Simulation summary

BeCd$_{4}$S$_{5}$ (I$\bar{4}$), small electron polaron by r2SCAN (remark: no self-trapped carrier was found) => self-trapping energy 0.00 eV
GaGd(010) surface (Cmcm), terminated by Gd over Ga by r2SCAN => local moment on the gadolinium atoms nearest the surface 7.14 μB
WTiZnBa$_{3}$O$_{9}$(11$\bar{2}$0) surface (P6$_{3}$mc), terminated by 2 O over O, from the bulk band edges by r2SCAN => valence band maximum below the vacuum level 6.21 eV
ZnMgLa$_{2}$Se$_{5}$(010) surface (Cmc2$_{1}$), terminated by Se over Se by r2SCAN => isotropic surface stress f (tensile positive) 0.8 N/m
orthorhombic HgO(010) surface, terminated by HgO over HgO, from the bulk band edges by r²SCAN+rVV10 => CBM depth below vacuum 4.28 eV
Ta$_{2}$V$_{0.333}$Mg$_{0.667}$O$_{6}$ (P4$_{2}$/mnm), randomly substituted solid solution by r²SCAN+U => mixing enthalpy 0.1 meV per atom, enthalpic interaction parameter 0.005 eV per shared site, net spin magnetic moment per atom 0.00 Bohr magnetons per atom, mass density 7.90 g cm⁻³, unit-cell volume increase over the Vegard value 0.0 %
Mg4P6N12S (I-43m), interstitial N by r²SCAN with HSE06 band edges => zero-phonon line for hole capture in charge state -1 3.42 eV, structural relaxation energy after a defect of charge -1 captures a hole 1.33 eV, mean phonon energy ħω for hole capture at q = -1 52 meV, lower limit on the Huang–Rhys factor for hole capture by a center of charge -1 25.7, classical barrier for nonradiative hole capture in charge state -1 0.82 eV, PL peak position for radiative hole capture by the -1 charge state 2.09 eV
ZnMgSe$_{2}$ (R3m), aluminum on the magnesium site (AlMg) by HSE06 => (+1/0) defect level above the top of the valence band 2.73 eV, (+1/0) defect level below the bottom of the conduction band 0.04 eV
Ba$_{3}$P$_{6}$O$_{6}$N$_{8}$ (P$\bar{3}$), nitrogen-site vacancy (VN), site 6g at 0.02 0.33 0.4 by HSE06 (remark: further charges may be stable) => (+1/-1) defect level above the top of the valence band 2.95 eV, (+1/-1) defect level below the bottom of the conduction band 3.08 eV, (-1/-2) defect level above the top of the valence band 4.55 eV, (-1/-2) defect level below the bottom of the conduction band 1.48 eV, (-2/-3) defect level above the top of the valence band 5.04 eV, (-2/-3) defect level below the bottom of the conduction band 0.98 eV
SnIn$_{2}$ZnP$_{4}$ (I$\bar{4}$2m), antimony on the tin site (SbSn) by r²SCAN with HSE06 band edges => number of unpaired electrons per defect of charge +1 0.00, number of unpaired electrons per defect of charge 0 1
NaPO$_{3}$NH$_{3}$ (P6$_{3}$), antisite nitrogen on the oxygen sublattice (NO) by r²SCAN with HSE06 band edges => emission linewidth at 300 K for electron capture by the 0 charge state 0.98 eV
CdZn3S4 (P-43m), S on Cd's site by DD-RSH-CAM => (+1/0) defect level above the top of the valence band 1.24 eV, (+1/0) defect level below the bottom of the conduction band 2.37 eV, (0/-1) defect level above the top of the valence band 2.43 eV, (0/-1) defect level below the bottom of the conduction band 1.17 eV, (-1/-2) defect level above the top of the valence band 2.45 eV, (-1/-2) defect level below the bottom of the conduction band 1.15 eV
infinite-layer CuCaO$_{2}$(001) surface, terminated by a half-occupied layer of Ca over CuO$_{2}$ by r2SCAN (remark: The ionisation energy lies outside the usual range, so it may be wrong) => isotropic surface stress f (tensile positive) -1.0 N/m
Ni$_{0.5}$Mn$_{0.5}$MoO$_{4}$ (P2/c), randomly substituted solid solution by r²SCAN+U => average Ni–O nearest-neighbor distance 2.08 angstrom, average Mn–O nearest-neighbor distance 2.14 angstrom
γ-Y$_{2}$Si$_{2}$O$_{7}$, chromium on the yttrium site (CrY) by r²SCAN with HSE06 band edges => number of unpaired electrons per defect of charge +2 1, number of unpaired electrons per defect of charge +1 2, number of unpaired electrons per defect of charge 0 3, number of unpaired electrons per defect of charge -1 4, number of unpaired electrons per defect of charge -2 5
Hf$_{3}$Ge$_{0.5}$Si$_{1.5}$ (P4/mbm), randomly substituted solid solution by r2SCAN => average Hf–Ge nearest-neighbor distance 2.79 angstrom, average Hf–Si nearest-neighbor distance 2.77 angstrom, average Ge–Ge nearest-neighbor distance 2.57 angstrom, average Ge–Si nearest-neighbor distance 2.52 angstrom, average Si–Si nearest-neighbor distance 2.46 angstrom